## interstitially incorporated Co in amorphous AlN, 0 charge state, average over supercells
DFT (r2SCAN) results
remark: a learned potential made the glass
Bader charge of Co at the start of migration: -0.30 e
total magnetization at the starting point of the migration path: 1 μB
shortest interatomic distance to Co in the initial state of migration: 1.90 Å
strain energy of the glass in the initial state of migration: 2.32 eV